We ran AMSET without the carriers' screening of phonons (r²SCAN's bands fitted to HSE06's, with spin-orbit coupling) on Ca3BN3 in #123 and found that its polar optical phonon (POP) fraction of intrinsic hole scattering at 900 K is 97 %, its AMSET peak σS² along the most favorable axis divided by σS² along the least favorable axis at equal p-type doping and 900 K is 1000, its maximum p-type power factor along the best axis at 900 K from AMSET is 8.3 μW/(cm K²), its p-type conductivity at p = 10¹⁹ cm⁻³ and 900 K (AMSET) is 5 S/cm and its AMSET-calculated mobility at 900 K for a hole concentration of 10¹⁹ cm⁻³ is 3 cm²/(V s).
When LiCuIn2Te4 in I-4 is calculated with AMSET without the carriers' screening of phonons (r²SCAN's bands fitted to HSE06's, with spin-orbit coupling), the polar optical phonon (POP) fraction of intrinsic hole scattering at 900 K is 94 %, the AMSET peak σS² along the most favorable axis divided by σS² along the least favorable axis at equal p-type doping and 900 K is 1.0, the maximum p-type power factor along the best axis at 900 K from AMSET is 19.1 μW/(cm K²), the p-type conductivity at p = 10¹⁹ cm⁻³ and 900 K (AMSET) is 32 S/cm and the AMSET-calculated mobility at 900 K for a hole concentration of 10¹⁹ cm⁻³ is 20 cm²/(V s).
When La3Au3Sb4 in #220 is calculated with AMSET without the carriers' screening of phonons (r²SCAN's bands fitted to HSE06's, with spin-orbit coupling), the polar optical phonon (POP) fraction of intrinsic hole scattering at 900 K is 94 %, the AMSET peak σS² along the most favorable axis divided by σS² along the least favorable axis at equal p-type doping and 900 K is 1.0, the maximum p-type power factor along the best axis at 900 K from AMSET is 44.3 μW/(cm K²), the p-type conductivity at p = 10¹⁹ cm⁻³ and 900 K (AMSET) is 32 S/cm and the AMSET-calculated mobility at 900 K for a hole concentration of 10¹⁹ cm⁻³ is 19 cm²/(V s).
We ran AMSET without the carriers' screening of phonons (r²SCAN's bands fitted to HSE06's, with spin-orbit coupling) on TaI2Br2 in Immm and found that its polar optical phonon (POP) fraction of intrinsic hole scattering at 900 K is 92 %, its AMSET peak σS² along the most favorable axis divided by σS² along the least favorable axis at equal p-type doping and 900 K is 2.0, its maximum p-type power factor along the best axis at 900 K from AMSET is 3.1 μW/(cm K²), its p-type conductivity at p = 10¹⁹ cm⁻³ and 900 K (AMSET) is 0.00 S/cm and its AMSET-calculated mobility at 900 K for a hole concentration of 10¹⁹ cm⁻³ is 0.0 cm²/(V s).
We ran AMSET without the carriers' screening of phonons (r²SCAN's bands fitted to HSE06's, with spin-orbit coupling) on BaCu2GeS4 in #152 and found that its polar optical phonon (POP) fraction of intrinsic hole scattering at 900 K is 99 %, its AMSET peak σS² along the most favorable axis divided by σS² along the least favorable axis at equal p-type doping and 900 K is 1.7, its maximum p-type power factor along the best axis at 900 K from AMSET is 5.4 μW/(cm K²), its p-type conductivity at p = 10¹⁹ cm⁻³ and 900 K (AMSET) is 5 S/cm and its AMSET-calculated mobility at 900 K for a hole concentration of 10¹⁹ cm⁻³ is 3 cm²/(V s).
We ran AMSET without the carriers' screening of phonons (r²SCAN's bands fitted to HSE06's, with spin-orbit coupling) on TlTeI3 in #1 and found that its polar optical phonon (POP) fraction of intrinsic hole scattering at 900 K is 92 %, its AMSET peak σS² along the most favorable axis divided by σS² along the least favorable axis at equal p-type doping and 900 K is 2.1, its maximum p-type power factor along the best axis at 900 K from AMSET is 1.6 μW/(cm K²), its p-type conductivity at p = 10¹⁹ cm⁻³ and 900 K (AMSET) is 1 S/cm and its AMSET-calculated mobility at 900 K for a hole concentration of 10¹⁹ cm⁻³ is 1 cm²/(V s).
We ran AMSET without the carriers' screening of phonons (r²SCAN's bands fitted to HSE06's, with spin-orbit coupling) on BaSnS3 in Pnma and found that its polar optical phonon (POP) fraction of intrinsic hole scattering at 900 K is 97 %, its AMSET peak σS² along the most favorable axis divided by σS² along the least favorable axis at equal p-type doping and 900 K is 12.9, its maximum p-type power factor along the best axis at 900 K from AMSET is 9.3 μW/(cm K²), its p-type conductivity at p = 10¹⁹ cm⁻³ and 900 K (AMSET) is 3 S/cm and its AMSET-calculated mobility at 900 K for a hole concentration of 10¹⁹ cm⁻³ is 2 cm²/(V s).
We ran AMSET without the carriers' screening of phonons (r²SCAN's bands fitted to HSE06's, with spin-orbit coupling) on Rb2ZnSnTe4 in I-42m and found that its polar optical phonon (POP) fraction of intrinsic hole scattering at 900 K is 96 %, its AMSET peak σS² along the most favorable axis divided by σS² along the least favorable axis at equal p-type doping and 900 K is 1.6, its maximum p-type power factor along the best axis at 900 K from AMSET is 12.3 μW/(cm K²), its p-type conductivity at p = 10¹⁹ cm⁻³ and 900 K (AMSET) is 8 S/cm and its AMSET-calculated mobility at 900 K for a hole concentration of 10¹⁹ cm⁻³ is 5 cm²/(V s).
We ran AMSET without the carriers' screening of phonons (r²SCAN's bands fitted to HSE06's, with spin-orbit coupling) on BaIn4Se7 in #31 and found that its polar optical phonon (POP) fraction of intrinsic hole scattering at 900 K is 88 %, its AMSET peak σS² along the most favorable axis divided by σS² along the least favorable axis at equal p-type doping and 900 K is 7.8, its maximum p-type power factor along the best axis at 900 K from AMSET is 3.2 μW/(cm K²), its p-type conductivity at p = 10¹⁹ cm⁻³ and 900 K (AMSET) is 1 S/cm and its AMSET-calculated mobility at 900 K for a hole concentration of 10¹⁹ cm⁻³ is 1 cm²/(V s).
We ran AMSET without the carriers' screening of phonons (r²SCAN's bands fitted to HSE06's, with spin-orbit coupling) on ordered Mg0.25Cd0.5Zn0.25Te in #82 and found that its polar optical phonon (POP) fraction of intrinsic hole scattering at 900 K is 93 %, its AMSET peak σS² along the most favorable axis divided by σS² along the least favorable axis at equal p-type doping and 900 K is 1.0, its maximum p-type power factor along the best axis at 900 K from AMSET is 14.3 μW/(cm K²), its p-type conductivity at p = 10¹⁹ cm⁻³ and 900 K (AMSET) is 19 S/cm and its AMSET-calculated mobility at 900 K for a hole concentration of 10¹⁹ cm⁻³ is 12 cm²/(V s).
We ran AMSET without the carriers' screening of phonons (r²SCAN's bands fitted to HSE06's, with spin-orbit coupling) on RbBi4Se7 in #12 and found that its polar optical phonon (POP) fraction of intrinsic hole scattering at 900 K is 93 %, its AMSET peak σS² along the most favorable axis divided by σS² along the least favorable axis at equal p-type doping and 900 K is 10.0, its maximum p-type power factor along the best axis at 900 K from AMSET is 7.9 μW/(cm K²), its p-type conductivity at p = 10¹⁹ cm⁻³ and 900 K (AMSET) is 1 S/cm and its AMSET-calculated mobility at 900 K for a hole concentration of 10¹⁹ cm⁻³ is 1 cm²/(V s).
We ran AMSET without the carriers' screening of phonons (r²SCAN's bands fitted to HSE06's, with spin-orbit coupling) on ordered CdTe0.5S0.5 in #156 and found that its polar optical phonon (POP) fraction of intrinsic hole scattering at 900 K is 90 %, its AMSET peak σS² along the most favorable axis divided by σS² along the least favorable axis at equal p-type doping and 900 K is 32.5, its maximum p-type power factor along the best axis at 900 K from AMSET is 9.1 μW/(cm K²), its p-type conductivity at p = 10¹⁹ cm⁻³ and 900 K (AMSET) is 20 S/cm and its AMSET-calculated mobility at 900 K for a hole concentration of 10¹⁹ cm⁻³ is 13 cm²/(V s).